First-principles data

Q: What does DD-PBE0 give for hydrogen interstitial (H_i) in a-In-Al-Zn-O with In:Al:Zn = 3:1:2 (mean over samples, E_F = E_CBM, vs. ½H2) (remark: a learned potential made the glass; the activation energy is too high, to judge by measurements on In-Ga-Zn oxides)?
A: The lowest formation energy plus long-range migration barrier (charge +1) is 0.62 eV.

Q: What does HISS give for hydrogen interstitial (H_i) in a-In-Sn-Zn-O with In:Sn:Zn = 3:1:2 (Δμ = 0 relative to ½H2, E_F = CBM, sample 6 with 145 atoms) (remark: a learned potential made the glass; the activation energy is too high, to judge by measurements on In-Ga-Zn oxides)?
A: The lowest formation energy plus long-range migration barrier (charge +1) is 0.30 eV.

Task: estimate the HSE06 result for hydrogen interstitial (H_i) in a-In-Si-Zn-O with In:Si:Zn = 3:1:2 (Δμ = 0 relative to ½H2, E_F = CBM, sample 4 with 145 atoms) (remark: a learned potential made the glass; the activation energy is too high, to judge by measurements on In-Ga-Zn oxides).
Answer: lowest formation energy plus long-range migration barrier (charge +1) 0.24 eV

Task: estimate the HISS result for interstitial H in amorphous In-Si oxide (In:Si = 14:1) (mean over samples, Fermi level at the conduction band minimum, against ½H2) (remark: a learned potential made the glass; the activation energy is too high, to judge by measurements on In-Ga-Zn oxides).
Answer: lowest formation energy plus long-range migration barrier (charge +1) 0.14 eV

Task: estimate the HSE06 result for interstitial H in amorphous In-Ga-Sn oxide (In:Ga:Sn = 4:1:1) (155-atom sample no. 3, Fermi level at the conduction band minimum, against ½H2) (remark: a learned potential made the glass; the activation energy is too high, to judge by measurements on In-Ga-Zn oxides; the highest saddle's energy is only estimated).
Answer: lowest formation energy plus long-range migration barrier (charge +1) -0.21 eV

Task: estimate the DD-PBE0 result for hydrogen interstitial (H_i) in a-In-Ga-Mg-O with In:Ga:Mg = 1:1:1 (Δμ = 0 relative to ½H2, E_F = CBM, sample 6 with 154 atoms) (remark: a learned potential made the glass; the activation energy is too high, to judge by measurements on In-Ga-Zn oxides).
Answer: lowest formation energy plus long-range migration barrier (charge +1) 1.15 eV

Q: What does r²SCAN give for interstitial H in amorphous In-W oxide (In:W = 5:1) (165-atom sample no. 5, Fermi level at the conduction band minimum, against ½H2) (remark: a learned potential made the glass; the activation energy is too high, to judge by measurements on In-Ga-Zn oxides)?
A: The lowest formation energy plus long-range migration barrier (charge +1) is 0.20 eV.

Q: What does r²SCAN give for interstitial H in amorphous In-Ga-Zn oxide (In:Ga:Zn = 4:2:3) (168-atom sample no. 5, Fermi level at the conduction band minimum, against ½H2) (remark: a learned potential made the glass; the activation energy is too high, to judge by measurements)?
A: The lowest formation energy plus long-range migration barrier (charge +1) is -0.02 eV.

Task: estimate the r²SCAN result for hydrogen interstitial (H_i) in a-In-W-Zn-O with In:W:Zn = 3:1:2 (Δμ = 0 relative to ½H2, E_F = CBM, sample 3 with 155 atoms) (remark: a learned potential made the glass; the activation energy is too high, to judge by measurements on In-Ga-Zn oxides).
Answer: lowest formation energy plus long-range migration barrier (charge +1) 0.32 eV

Q: What does HISS give for H interstitial in amorphous In-Mg-O (In:Mg = 5:1) (Δμ = 0 relative to ½H2, E_F = CBM, sample 1 with 145 atoms) (remark: a learned potential made the glass; the activation energy is too high, to judge by measurements on In-Ga-Zn oxides)?
A: The lowest formation energy plus long-range migration barrier (charge +1) is 0.29 eV.

Q: What does HISS give for hydrogen interstitial (H_i) in a-In-Ga-Zn-O with In:Ga:Zn = 2:1:3 (Δμ = 0 relative to ½H2, E_F = CBM, sample 3 with 162 atoms) (remark: a learned potential made the glass; the activation energy is too high, to judge by measurements)?
A: The lowest formation energy plus long-range migration barrier (charge +1) is 0.59 eV.

Q: What does r²SCAN give for H interstitial in amorphous In-W-O (In:W = 14:1) (Δμ = 0 relative to ½H2, E_F = CBM, sample 3 with 156 atoms) (remark: a learned potential made the glass; the activation energy is too high, to judge by measurements on In-Ga-Zn oxides)?
A: The lowest formation energy plus long-range migration barrier (charge +1) is -0.33 eV.